First-principles data

## anatase TiO2, cobalt replacing titanium (CoTi), charge -2, spin 3/2, about C2 symmetry, nucleus: Ti with 6 O at 1.83 to 2.00 Å, 3.76 Å from the atom with the most spin, mean of 2 alike
HSE06 results
remark: hardly checked against measurements for such a metal
⁴⁷Ti hyperfine matrix eigenvalue with the smallest absolute value: 0.04 MHz
intermediate-magnitude principal value of the ⁴⁷Ti hyperfine tensor: -0.25 MHz
largest-magnitude principal value of the ⁴⁷Ti hyperfine tensor: -0.56 MHz
a_iso^core(⁴⁷Ti): 0.32 MHz